First-principles data

HfTa2Pt2S10 [C2/m] was studied in r2SCAN+D3(BJ), where its lowest zone-center optical phonon frequency (negative if imaginary) equals 46.15 cm-1.
Within HSE06, tetragonal ZrNbP [No. 139] is found to have a lowest zone-center optical phonon frequency (negative if imaginary) of 138.0 cm-1.
Within MACE-MPA-0 (machine-learned potential), trigonal BaSrPt2Ga2 [No. 164] is found to have a lowest zone-center optical phonon frequency (negative if imaginary) of 43.60 cm-1.
Within PBEsol, monoclinic Sr2AlGeP [No. 11] is found to have a lowest zone-center optical phonon frequency (negative if imaginary) of 39.38 cm-1.
tetragonal ZnFeSb [No. 129] (at the lattice parameters of CuFeSb) was studied in r2SCAN, where its lowest zone-center optical phonon frequency (negative if imaginary) equals 81.89 cm-1.
Within MACE-MPA-0 (machine-learned potential), tetragonal MnMoAl [No. 129] is found to have a lowest zone-center optical phonon frequency (negative if imaginary) of 117.4 cm-1.
hexagonal copper aluminum disulfide (CuAlS2) [No. 194] (uniaxially strained by +1.2% along [11-20]) was studied in GAM, where its lowest zone-center optical phonon frequency (negative if imaginary) equals 25.68 cm-1, its direction-averaged optical dielectric constant equals 6.087 and its static refractive index n(0) averaged over directions equals 2.467. In the lab, unstrained CuAlS2 (chalcopyrite, I-42d) shows a refractive index of 2.4.
Within MACE-MPA-0 (machine-learned potential), Mn2CoSn [F-43m] (+2.4% uniaxial strain along [111], other dimensions held) is found to have a lowest zone-center optical phonon frequency (negative if imaginary) of 134.4 cm-1.
YLuPBiO8 [I-4m2] was studied in PBEsol, where its lowest zone-center optical phonon frequency (negative if imaginary) equals 29.36 cm-1.
Y3C [Immm] was studied in PET-OMat-S (machine-learned potential), where its lowest zone-center optical phonon frequency (negative if imaginary) equals 121.7 cm-1.
Within vdW-DF2, hexagonal Na3Sr3AsSb2 [No. 189] (at a pressure of 4.5 GPa) is found to have a lowest zone-center optical phonon frequency (negative if imaginary) of 93.32 cm-1.
Within PET-OMAD-S (machine-learned potential), chalcopyrite zinc germanium arsenide (+1.2% (001) biaxial strain) is found to have a lowest zone-center optical phonon frequency (negative if imaginary) of 68.61 cm-1.
Within r2SCAN+D3(BJ), trigonal Hf2SnS6 [No. 164] (at a pressure of 0.5 GPa) is found to have a lowest zone-center optical phonon frequency (negative if imaginary) of 21.56 cm-1.
cubic TiPd2In [No. 225] was studied in rVV10, where its lowest zone-center optical phonon frequency (negative if imaginary) equals 93.74 cm-1.
Within PET-OMat-S (machine-learned potential), rhombohedral Al4BAs5 [No. 160] is found to have a lowest zone-center optical phonon frequency (negative if imaginary) of 51.36 cm-1.
Within GFN1-xTB (tight binding), trigonal InGaAlAs3 [No. 156] is found to have a lowest zone-center optical phonon frequency (negative if imaginary) of 13.72 cm-1.